Crystal, Case, Functional, Remark, ΔH_298K for the reaction [eV]
reaction MoOCl4(g) + 4/3 NH3(g) → Mo(s) + 1/6 N2(g) + NO(g) + 4 HCl(g), -, ωB97M(2) with measured sublimation enthalpies, the same calculation in ωB97M-V missed its lab check, 3.70
reaction Ni(tmeda)Cl2(g) + BH3(g) → Ni(s) + BHCl2(g) + 2 C2H2(g) + 2 HCN(g) + 6 H2(g), tmeda: tetramethylethylenediamine, ωB97M-V with measured sublimation enthalpies, this method missed its lab check, 7.70